According to a collision-limit estimate on CCSD(T)//PBE0-D3(BJ), the gas-phase reaction MgCp(OSiMe3) → MgCp + OSiMe3 (remark: not checked against measurements) has a log10 of the upper limit to the high-pressure-limit rate constant (s⁻¹) at 200 °C of -35.4, a log10 of the upper limit to the high-pressure-limit rate constant (s⁻¹) at 300 °C of -25.8 and a log10 of the upper limit to the high-pressure-limit rate constant (s⁻¹) at 400 °C of -19.1. At the a collision-limit estimate on r2SCAN-D4//PBE0-D3(BJ) level, the gas-phase reaction VCl3(SH) → VCl3 + SH (remark: not checked against measurements) shows a log10 of the upper limit to the high-pressure-limit rate constant (s⁻¹) at 200 °C of -10.8, a log10 of the upper limit to the high-pressure-limit rate constant (s⁻¹) at 300 °C of -5.9 and a log10 of the upper limit to the high-pressure-limit rate constant (s⁻¹) at 400 °C of -2.5. At the a collision-limit estimate on CCSD(T)//PBE0-D3(BJ) level, the gas-phase reaction La(OtBu)3 → La(OtBu)2 + OtBu (remark: not checked against measurements) shows a log10 of the upper limit to the high-pressure-limit rate constant (s⁻¹) at 200 °C of -30.7, a log10 of the upper limit to the high-pressure-limit rate constant (s⁻¹) at 300 °C of -21.8 and a log10 of the upper limit to the high-pressure-limit rate constant (s⁻¹) at 400 °C of -15.6. At the a collision-limit estimate on PBE0-D3(BJ) level, the gas-phase reaction GeH2(OH2) → GeH2 + H2O (remark: not checked against measurements) shows a log10 of the upper limit to the high-pressure-limit rate constant (s⁻¹) at 200 °C of 10.0, a log10 of the upper limit to the high-pressure-limit rate constant (s⁻¹) at 300 °C of 11.0 and a log10 of the upper limit to the high-pressure-limit rate constant (s⁻¹) at 400 °C of 11.7. At the a collision-limit estimate on PBE0-D3(BJ) level, the gas-phase reaction ZnCl(OiPr) → ZnCl + OiPr (remark: not checked against measurements) shows a log10 of the upper limit to the high-pressure-limit rate constant (s⁻¹) at 200 °C of -18.1, a log10 of the upper limit to the high-pressure-limit rate constant (s⁻¹) at 300 °C of -11.7 and a log10 of the upper limit to the high-pressure-limit rate constant (s⁻¹) at 400 °C of -7.2. At the a collision-limit estimate on r2SCAN-D4//PBE0-D3(BJ) level, the gas-phase reaction LuF3 → LuF2 + F (remark: not checked against measurements) shows a log10 of the upper limit to the high-pressure-limit rate constant (s⁻¹) at 200 °C of -51.6, a log10 of the upper limit to the high-pressure-limit rate constant (s⁻¹) at 300 °C of -39.7 and a log10 of the upper limit to the high-pressure-limit rate constant (s⁻¹) at 400 °C of -31.3. According to a collision-limit estimate on r2SCAN-D4//PBE0-D3(BJ), the gas-phase reaction MoCl5(NH2) → MoCl5 + NH2 (remark: not checked against measurements) has a log10 of the upper limit to the high-pressure-limit rate constant (s⁻¹) at 200 °C of 0.7, a log10 of the upper limit to the high-pressure-limit rate constant (s⁻¹) at 300 °C of 3.7 and a log10 of the upper limit to the high-pressure-limit rate constant (s⁻¹) at 400 °C of 5.9. At the a collision-limit estimate on ωB97M-V//PBE0-D3(BJ) level, the gas-phase reaction [ZnPh2]2 → 2 ZnPh2 (remark: not checked against measurements; the dimer is a loose pair) shows a log10 of the upper limit to the high-pressure-limit rate constant (s⁻¹) at 200 °C of 13.0. At the a collision-limit estimate on r2SCAN-D4//PBE0-D3(BJ) level, the gas-phase reaction SnMe3Et → SnMe2Et + Me (remark: not checked against measurements) shows a log10 of the upper limit to the high-pressure-limit rate constant (s⁻¹) at 200 °C of -10.9, a log10 of the upper limit to the high-pressure-limit rate constant (s⁻¹) at 300 °C of -5.8 and a log10 of the upper limit to the high-pressure-limit rate constant (s⁻¹) at 400 °C of -2.2. According to a collision-limit estimate on ωB97M-V//PBE0-D3(BJ), the gas-phase reaction SnH2(NH2Me) → SnH2 + MeNH2 (remark: not checked against measurements) has a log10 of the upper limit to the high-pressure-limit rate constant (s⁻¹) at 200 °C of 6.6, a log10 of the upper limit to the high-pressure-limit rate constant (s⁻¹) at 300 °C of 8.4 and a log10 of the upper limit to the high-pressure-limit rate constant (s⁻¹) at 400 °C of 9.6. According to a collision-limit estimate on CCSD(T)//PBE0-D3(BJ), the gas-phase reaction Ag(C5Me5) → Ag + C5Me5 (remark: not checked against measurements) has a log10 of the upper limit to the high-pressure-limit rate constant (s⁻¹) at 200 °C of 3.0, a log10 of the upper limit to the high-pressure-limit rate constant (s⁻¹) at 300 °C of 5.5 and a log10 of the upper limit to the high-pressure-limit rate constant (s⁻¹) at 400 °C of 7.2. According to a collision-limit estimate on ωB97M-V//PBE0-D3(BJ), the gas-phase reaction XeF2 → XeF + F (remark: not checked against measurements) has a log10 of the upper limit to the high-pressure-limit rate constant (s⁻¹) at 200 °C of -7.8, a log10 of the upper limit to the high-pressure-limit rate constant (s⁻¹) at 300 °C of -3.4 and a log10 of the upper limit to the high-pressure-limit rate constant (s⁻¹) at 400 °C of -0.3. At the a collision-limit estimate on ωB97M-V//PBE0-D3(BJ) level, the gas-phase reaction [RhCl(PF3)2]2 → 2 RhCl(PF3)2 (remark: not checked against measurements) shows a log10 of the upper limit to the high-pressure-limit rate constant (s⁻¹) at 200 °C of -5.0, a log10 of the upper limit to the high-pressure-limit rate constant (s⁻¹) at 300 °C of -0.4 and a log10 of the upper limit to the high-pressure-limit rate constant (s⁻¹) at 400 °C of 2.8. According to a collision-limit estimate on ωB97M-V//PBE0-D3(BJ), the gas-phase reaction Mn(dmamp)2 → Mn(dmamp) + dmamp (dmamp: 1-dimethylamino-2-methyl-2-propoxo) (remark: not checked against measurements; the functionals disagree widely) has a log10 of the upper limit to the high-pressure-limit rate constant (s⁻¹) at 200 °C of -27.2, a log10 of the upper limit to the high-pressure-limit rate constant (s⁻¹) at 300 °C of -18.6 and a log10 of the upper limit to the high-pressure-limit rate constant (s⁻¹) at 400 °C of -12.6. According to a collision-limit estimate on PBE0-D3(BJ), the gas-phase reaction AuMe3(CO) → AuMe3 + CO (remark: not checked against measurements) has a log10 of the upper limit to the high-pressure-limit rate constant (s⁻¹) at 200 °C of 6.3, a log10 of the upper limit to the high-pressure-limit rate constant (s⁻¹) at 300 °C of 8.3 and a log10 of the upper limit to the high-pressure-limit rate constant (s⁻¹) at 400 °C of 9.8. At the a collision-limit estimate on r2SCAN-D4//PBE0-D3(BJ) level, the gas-phase reaction B(OH)3 → B(OH)2 + OH (remark: not checked against measurements) shows a log10 of the upper limit to the high-pressure-limit rate constant (s⁻¹) at 200 °C of -46.2, a log10 of the upper limit to the high-pressure-limit rate constant (s⁻¹) at 300 °C of -34.9 and a log10 of the upper limit to the high-pressure-limit rate constant (s⁻¹) at 400 °C of -27.0.